{"formula": "SrMnO₃", "sg": "P6₃/mmc", "xc": "DFT (PBEsol)", "remark": "not the ground state", "cell volume per atom [Å^3/atom]": 12.1}
{"formula": "(1 0 0)-oriented MnFeCo surface", "sg": "Fmm2", "case": "thickness t = 4.1 Å", "xc": "DFT (PBEsol)", "remark": "doubtful", "net magnetization [Bohr magnetons per atom]": 2.20}